DFT results

DFT (r2SCAN) gives the (100) surface of W7Ag in Cmmm (6.3 Å film) a surface energy of 3.51 J/m².

DFT-PBEsol predicts that a neutral Sr interstitial in Sr6AuN in C2/m (32-atom cell, from the pure elements) has a formation energy of 1.31 eV.

hybrid DFT (HSE06) gives the (010) surface of Ge5S2SeTe2 in Cm (5.9 Å film) (remark: doubtful: it includes the strain energy of another functional's geometry) a surface energy of 0.24 J/m².

HSEsol gives the (001) surface of YAu2 in I4/mmm (8.9 Å film) a computed band gap of 0.00 eV.

vdW-DF-C09 predicts that the point defect Pb_Sn (site 3 of 4) in NiAuSn6 in C2/m (1/24 substitution) (remark: doubtful) has a density of states within about 0.4 eV of the Fermi level of 0.474 states/eV per atom.

evGW0@r2SCAN predicts that NbVO5 in Pnma has a computed widest gap near the Fermi level of 3.760 eV and a computed gap between filled and empty levels of 3.760 eV.

AM05 gives FeMnPtPd2Ni3 in Pm (remark: doubtful: it includes the strain energy of another functional's geometry) an energy of mixing from FePt2Pd2Ni3 and FeMn2Pd2Ni3 in the P2/m structure of -8.079 meV/atom.

DFT (r2SCAN) predicts that the point defect Si_Ge× (14-fold site) in Ta2WGe3Si3 in C2 (periodic cell with 27 atoms) has a density of states within about 0.4 eV of the Fermi level of 0.272 states/eV per atom.

DFT-PBEsol predicts that VMo (110) in Fd-3m (17.2 Å thick film) has a surface energy of 3.00 J/m².

DFT (LDA) gives the (11-20) surface of ZnNbF6 in R-3 (10.5 Å film) an ionization potential of 4.39 eV.

DFT (r2SCAN) predicts that Co2PtNi3 in R-3m has a net magnetic moment of 1.10 μB per atom.

DFT (r2SCAN) predicts that the point defect Zn_Ta (site 1 of 2) in triclinic bismuth tantalate (1/4 substitution) has a net spin moment of the cell of 1 μB and a largest spin moment on one atom of 0.190 μB.